KLi2S2SbSe2 (Fmm2, no. 42) by LDA (remark: doubtful: it includes the strain energy of another functional's geometry) => alloy formation enthalpy from the I-42m parent compounds KLi2SbSe4 and KLi2SbS4 5.315 meV/atom